clean Si(100)-p(2×2) buckled-dimer surface after addition of 6.8 Br atoms per nm², recoil ejection of Br from the surface, outermost Br atom with 1 Br-Si bond to the surface, recoil along the outward surface normal, 1.18 nm² cell, 0 K | PBEsol on r²SCAN geometries (remark: the same calculation in r2SCAN missed its lab check on differences between elements' cohesive energies) | E_removal (neutral Br to infinite separation, unrelaxed) 3.74 eV
wurtzite-type AlN with boron substituted on 8.33% and lanthanum on 8.33% of the cation sites, no applied stress, one SQS realization with cell contents Al40B4La4N48 | r²SCAN (remark: not checked against measurements) | lattice constant a 3.171 angstrom | c-axis length 4.986 angstrom
dissociative electron ionisation of an isolated W(CO)2(PH3) molecule into W(CO)2⁺, neutral PH3 and 2 outgoing electrons | B2GP-PLYP-D3(BJ)//ωB97X-D3(BJ) (remark: not checked against measurements; a ground state's spin is unsure) | thermochemical threshold at 0 K 9.80 eV
tetragonal (P42/nmc) HfO2 with Lu on 12.5% of the cation sites and Ta on 12.5% of the cation sites, stress-free, one quasi-random Hf24Lu4Ta4O64 cell | r²SCAN (remark: the same calculation in r2SCAN+rVV10 missed its lab check) | E − E_Pca2_1 38.1 meV per formula unit
amorphous Ga-Zn oxide (Ga:Zn = 2:1), Ga atom (bonded to 4 O at 1.76 to 1.87 Å), defect-free, quenched sample 1 | r²SCAN (remark: such values missed their lab check; a learned potential made the glass; the sign means little, as η is near 1) | ⁷¹Ga NMR quadrupolar coupling parameter C_Q -19.5 MHz | asymmetry parameter of the nuclear quadrupole interaction 0.91
hydroxylated α-Al2O3(0001), with 15.3 bridging OH per nm², after adsorbing 1.5 HF per nm², 1.37 nm² cell | r²SCAN+rVV10 (remark: a rebuilt layer, which a real surface needn't reach) | vacuum level shift relative to the unmodified surface, referenced to the electrostatic potential deep in the slab 0.35 eV
the gas-phase ion-pair formation e⁻ + MnOCl2 → MnCl2⁺ + O⁻ + e⁻ | r²SCAN-D4//ωB97X-D3(BJ) (remark: not checked against measurements) | thermochemical threshold at 0 K 12.04 eV
AlH(CH3)Br* on Al/Sc-terminated Al3Sc(111) | r²SCAN+rVV10//rev-vdW-DF2 (remark: the same calculation in rev-vdW-DF2 missed its lab check; some starts fell apart, so it may be short-lived) | adsorption energy ΔE_ads (exothermic negative) -1.95 eV | formation energy referenced to solid Al and gas-phase HBr, CH4 and H2 -1.90 eV
4H-SiC, N–C defect pair (N_C–C_Si), 4H polytype, charge +1, Cs symmetry, local vibrational mode: the 2nd highest of 3 | RPBE at r²SCAN's lattice (remark: may lie within the host's longitudinal optical band) | harmonic frequency 999 cm-1
perovskite-type CaZrO3, equilibrium Pnma lattice, pseudocubic a, b, c from shortest to longest, single domain under constant strain at 0 K | r²SCAN+rVV10 with PBEsol's Born charges and ε∞ | static dielectric tensor component ε_aa 49.5 | ε_b(0) 29.1 | static dielectric constant along c 29.1
a-Ga2O3, O atom (bonded to 3 Ga; 3.98 Å from the defect) at an O vacancy (charge +2; the missing O was bonded to 3 Ga; nearest metals Ga at 2.2 Å, Ga at 2.3 Å, Ga at 2.7 Å, Ga at 3.3 Å and Ga at 3.8 Å) | r²SCAN (remark: not checked against measurements; a learned potential made the glass; without the cell's charged background, about 0.2 eV higher per unit of positive charge; with the core hole its sign may differ) | initial-state O 1s core-level binding energy shift relative to the O average in the defect-free film -0.22 eV | ΔE_B(O 1s, initial state) with respect to the same site in the defect-free cell 0.14 eV
Ti3AlC2 MAX phase, (10-11)-oriented single crystal, current direction [-12-10], completely diffuse boundary scattering at the surfaces | r²SCAN + a Boltzmann size-effect model (remark: not checked against measurements; its bulk resistivity comes from a calculation that missed its lab check) | 295 K resistivity of a 5 nm-thick film 30.0 μΩ cm | 295 K resistivity of a 10 nm-thick film 21.2 μΩ cm | 295 K resistivity of a 20 nm-thick film 16.4 μΩ cm
the gas-phase dissociative electron attachment e⁻ + MeNH2 → CH3 + NH2⁻, parent molecule: methylamine | B2GP-PLYP-D3(BJ)//ωB97X-D3(BJ) (remark: not checked against measurements) | thermochemical threshold at 0 K 2.81 eV
HfO2/Ge(001) interface, O atom (bonded to 1 Ge at 1.74 Å and 2 Hf at 2.18 to 2.20 Å; 1.1 Å into the amorphous HfO2 from the interface) in a stack | PBEsol ΔSCF on HSE06 geometries (remark: atoms' shifts narrowly missed their lab check; one small model of the interface) | O 1s BE shift (reference: mean peak position inside the amorphous HfO2 film) 0.67 eV | initial-state contribution to the O 1s core-level shift relative to the mean line inside the amorphous HfO2 0.91 eV | final-state (relaxation) component of the O 1s chemical shift referenced to the mean peak position inside the amorphous HfO2 -0.24 eV
layer of atomically adsorbed hydrogen on the (010) face of NiSi terminated by Ni and Si (indexed with b < a < c), simulation cell of 1.16 nm² in the surface plane | rev-vdW-DF2 | work function for an areal density of 0.9 adsorbates per nm² 5.01 eV | q_Bader per adsorbate (average, 0.9 nm⁻²) -0.63 e | work function for an areal density of 3.5 adsorbates per nm² 4.99 eV | q_Bader per adsorbate (average, 3.5 nm⁻²) -0.63 e | work function for an areal density of 6.9 adsorbates per nm² 5.05 eV | q_Bader per adsorbate (average, 6.9 nm⁻²) -0.62 e
Co-substituted Pbca Hf0.5Zr0.5O2 (antipolar orthorhombic), Co/(all cations) = 3.12%, compensating O vacancy site fraction = 1.56%, no applied stress, one SQS realization with cell contents Zr16Hf15CoO63 | HSE06 on r²SCAN+rVV10 geometries (remark: not checked against measurements) | E − E_Pca2_1 -7.4 meV per formula unit
amorphous HfO2 with 6.7 F/nm², ligand transfer F* + NbCl5 → Cl* + NbFCl4, which hands Cl to a top Hf atom (originally bonded to 5 F and 1 O), lateral cell area of 1.19 nm² | RPBE//r²SCAN+rVV10 (remark: not checked against measurements; one patch of a glass that a learned potential made; the ligand ends on another atom; the surface is metastable, as it has a lower form) | overall reaction energy, separated reactants to separated products 0.08 eV | desorption energy of the gaseous reaction product -0.78 eV
bare Pt(111) surface relative to amorphous SiO2 with 4.1 OH nm⁻², initial uptake of HfCl4 after the inhibitor trimethoxy(propyl)silane (100 Pa; a layer with a one-molecule gap in each cell wherever it stays), precursor pressure of 10 Pa | transition-state theory on rev-vdW-DF2//r²SCAN+rVV10 (no better than guessing on published processes) (remark: this method missed its lab check on sticking probabilities; first steps on ideal surfaces, not a film's selectivity; one patch of a glass that a learned potential made; the slab has a lower form; this approach missed its lab check on selectivity; uptake on Pt(111) is rough) | lg of the substrate-to-substrate uptake rate ratio, Pt(111) divided by SiO2, T = 150 °C 0.1
tBuCOOH adsorbed on Ru(0001), with a full layer of H in fcc hollows, coverage 0.99 per nm², intact | r²SCAN+rVV10 (remark: not checked against measurements) | adsorbate binding energy E_b (more negative = stronger binding) -0.52 eV
Rh(111) carrying a 1,3-cyclohexadiene adlayer, 1.57 nm² cell, chd: 1,3-cyclohexadiene | r²SCAN+rVV10//rev-vdW-DF2 (remark: not checked against measurements; at best metastable in rev-vdW-DF2; a forced packing, past saturation; the slab's lower magnetic state isn't used) | mean adsorption energy per adsorbate at 4.5 per nm² (negative values mean binding) -0.98 eV
non-crystalline In-Ga oxide of metal composition In:Ga = 3:1, In atom (bonded to 6 O at 2.10 to 2.41 Å) (the higher in coupling of 2 such), no defects, quench #4 | r²SCAN with semicore states (remark: such values missed their lab check, which had only other elements; a learned potential made the glass) | ¹¹⁵In quadrupole coupling C_Q (eQV_zz/h) 168 MHz
bare Mo(110) surface relative to amorphous HfO2 with 6.7 OH nm⁻², initial uptake of MoCl5 after the inhibitor (dimethylamino)trimethylsilane (100 Pa; a full layer wherever it stays), precursor pressure of 10 Pa | transition-state theory on rev-vdW-DF2//r²SCAN+rVV10 (no better than guessing on published processes) (remark: this method missed its lab check on sticking probabilities; first steps on ideal surfaces, not a film's selectivity; one patch of a glass that a learned potential made; this approach missed its lab check on selectivity; uptake on Mo(110) may be too high) | lg of the substrate-to-substrate uptake rate ratio, Mo(110) divided by HfO2, T = 250 °C 7.5
Hg4 Ni1 (Im-3m, #229), geometry optimized at the r²SCAN level | HSE | areal ballistic conductance for transport normal to the (001) plane 0.305 ×10¹⁵ S/m² | areal ballistic conductance for transport normal to the (110) plane 0.325 ×10¹⁵ S/m² | areal ballistic conductance for transport normal to the (111) plane 0.341 ×10¹⁵ S/m²
α-cristobalite SiO2(101) slab bearing 4.9 single silanols (≡Si-OH) per square nanometer of surface, band of the symmetric Si-O stretch of O bonded to C and Si (mixed with the motion of the slab's own bonds; the lower in wavenumber of 2 such; one mode per cell) at the reacting site after the step O-H* + SiPh(OMe)3 → O-SiPh(OMe)2* + MeOH, lateral cell size 1.6 nm² | r²SCAN+rVV10 (remark: the product may have lower forms; less sure, as it couples to atoms that were held) | participation of the named motion in the band 13 %